{"compound": "MgInIBrCl", "space_group": "Pmmm", "method": "vdW-DF", "mean atomic volume [Å³/atom]": 33.7}
{"compound": "BaHOBr", "space_group": "P6_3mc", "method": "HSEsol+SOC", "mean atomic volume [Å³/atom]": 22.9}
{"compound": "IrNb5", "space_group": "Cmmm", "method": "HSE06", "mean atomic volume [Å³/atom]": 17.0}
{"compound": "CrWSi2C4", "space_group": "P3m1", "method": "SevenNet-0 (machine-learned potential)", "C44 [GPa]": 7.88, "Poisson's ratio (Voigt–Reuss–Hill average)": 0.434, "longitudinal wave velocity of the polycrystalline aggregate [km s⁻¹]": 6.231, "polycrystalline transverse sound velocity [km s⁻¹]": 2.131, "Debye temperature ΘD from the average sound velocity [K]": 324.6}